## AlCs₂H₄F in P4/mmm, No. 123
r2SCAN results
hole mass (harmonic mean over directions): 1.017 m_e
shear modulus (Hill average): 14.44 GPa
Young's modulus (Hill average): 35.54 GPa
elastic constant C11: 41.98 GPa
elastic constant C12: 0.89 GPa
elastic constant C13: 14.34 GPa

## CdHg7Te8 in Cm, Sb substituting for Te (site 3 of 8), 1 in 24
MACE-MPA-0+D3(BJ) (machine-learned potential) results
substitution energy: 0.69 eV

## Ca5Au2 in C2/c, (001) surface, 11.4 Å film
HSE06 results
density of states within about 0.2 eV of the Fermi level: 0.624 states/eV per atom

## intermetallic HfZr₃Bi₄ in Pmmn, No. 59, neutral antisite Hf on the Zr sublattice (next to 6 Bi, 2 Hf and 2 Zr), relative to the pure elements, supercell of 32 atoms
rVV10 results
remark: doubtful: it includes the strain energy of another functional's geometry
defect formation energy: 0.40 eV

## Pb2Cd2SnSe5 in R-3m, (11-20) surface, 6.3 Å film
TASK results
ionization potential: 4.10 eV

## USi2 in I41/amd, (100) surface, 7.7 Å film
r2SCAN results
density of states within about 0.2 eV of the Fermi level: 1.890 states/eV per atom

## Ti4CoCu3 in I4mm
r2SCAN results
density of states within about 0.4 eV of the Fermi level: 0.890 states/eV per atom

## Pb3Sn2SeTe4 in I4/mmm, (001) surface, 15.8 Å film
r2SCAN results
ionization potential: 4.03 eV

## CaRbH₆N₃ in C2/c, No. 15
mTASK results
calculated widest gap near the Fermi level: 5.700 eV
calculated gap between filled and empty levels: 5.700 eV

## Ir₂NiO₆ (iridium nickel oxide) in P4₂/mnm, No. 136, (001) surface, film thickness 9.2 Å
PBEsol results
net moment: 0.15 μB per atom

## Ba₂CaS₃ (barium calcium sulfide) in Immm, No. 71, (100) surface, film thickness 6.4 Å
N12-SX results
ionization potential: 3.91 eV

## CaAgTaS4 in Cmcm, Sb substituting for Ca, 1 in 4
SCAN0 results
remark: doubtful: a hybrid seldom loses a moment, so this one has probably kept a false state from its start
calculated widest gap near the Fermi level: 1.992 eV
calculated gap between filled and empty levels: 0.000 eV
net spin moment of the cell: 0.000 μB
largest spin moment on one atom: 0.000 μB

## Sc₂CuGe₂ (scandium copper germanide) in C2/m, No. 12, (010) surface, film thickness 4.0 Å
rev-vdW-DF2 results
density of states within about 0.2 eV of the Fermi level: 0.664 states/eV per atom

## intermetallic CaPd₂In₇ in I4/mmm, No. 139
PBEsol results
remark: without LO-TO splitting
top optical phonon: 203 cm⁻¹

## SnGe₅Si₈ in Imm2, No. 44, substitutional C on the Ge site (site 3 of 5), 1/10 substitution
TM results
remark: doubtful: it includes the strain energy of another functional's geometry
substitution energy: 1.57 eV

## VGeO₄ in I4₁md, No. 109
r2SCAN results
remark: doubtful: the cell and its end members may not have kept one structure
energy of mixing from GeO2 and VO2 in the P42/mnm structure: 2.725 meV/atom

## γ′-Co₃Ta, substitutional Sn on the Ta site, 1/8 substitution
PBEsol results
substitution energy: 1.54 eV

## CaCu3Ge4O12 in Im-3
PBEsol results
bulk modulus: 218 GPa

## TeOSe in P2₁/m, No. 11, substitutional P on the Se site, 1/8 substitution
mTASK results
remark: doubtful
calculated widest gap near the Fermi level: 1.007 eV

## Au4Cu3In in C2/m, neutral Au-on-In antisite, 32-atom cell
TM results
remark: doubtful
density of states within about 0.4 eV of the Fermi level: 0.321 states/eV per atom

## antiferrodistortive strontium titanium oxide, substitutional Re on the Sr site, 1/8 substitution
TASK results
largest spin moment on one atom: 2.784 μB

## intermetallic Hf₃CrCo₈ in R3m, No. 160, neutral antisite Cr on the Co sublattice (site 4 of 4), 36-site supercell
PBEsol results
remark: doubtful
density of states within about 0.4 eV of the Fermi level: 1.398 states/eV per atom
spin polarisation near the Fermi level: -10.86 %
net spin moment of the cell: 18.97 μB
largest spin moment on one atom: 2.664 μB

## Be₄Si₄SbNAs₆ in P1, No. 1
r²SCAN+D3(BJ) results
remark: doubtful: the gap is so narrow that the bands may be inverted
hole mass (harmonic mean over directions): 0.244 m_e

## SnZnPSb in Cc, No. 9
r2SCAN results
calculated band gap: 0.54 eV

## Ga₂In₄PAs₅ in Pmm2, No. 25, neutral As monovacancy (site 5 of 5), 24-site supercell
PBE0 results
calculated widest gap near the Fermi level: 0.405 eV
calculated gap between filled and empty levels: 0.000 eV

## (110) quaternary Heusler SnCoRhMn surface, film thickness 6.4 Å
PET-OMat-S (machine-learned potential) results
surface energy: 1.51 J/m²

## NbAu in Cmme
r2SCAN results
lattice constant a: 3.663 Å
lattice constant b: 4.328 Å
lattice constant c: 8.913 Å

## CaAlSiN₃ (CASN) in P2₁, No. 4, (100) surface, film thickness 9.8 Å
PET-OMAD-S (machine-learned potential) results
surface energy: 1.54 J/m²

## Ca2RuRhO6 in C2/m, (110) surface, 11.9 Å film
HSE06 results
density of states within about 0.2 eV of the Fermi level: 0.099 states/eV per atom
spin polarisation near the Fermi level: -100 %
largest spin moment on one atom: 1.309 μB

## CsAuSe₃ (cesium gold selenide) in C2/c, No. 15, (001) surface, film thickness 14.1 Å
TASK results
electron affinity: 2.81 eV

## CdSnWO₆ (cadmium tin tungsten oxide) in P4₂nm, No. 102
HSE06 results
volume: 12.3 Å³ per atom

## (100) Ga₂BN₃ surface in Imm2, No. 44, film thickness 4.4 Å
r²SCAN+rVV10 results
calculated smallest direct gap: 1.464 eV